formula & space group & system & theory & remark & result \\
\hline
hcp Ru & P63/mmc & (10-10) surface, 9.3 Å film & AM05 & doubtful: it includes the strain energy of another functional's geometry & surface energy σ 3.57 J/m^2 \\
Ge2 Hf1 Pt1(100) & Pmn2_1 & 5.7 Å thick & GGA-PBEsol & - & average nearest-neighbor distance 2.592 angstrom; film thickness (nucleus to nucleus) 4.443 angstrom; minimum nearest-neighbour distance 2.404 angstrom \\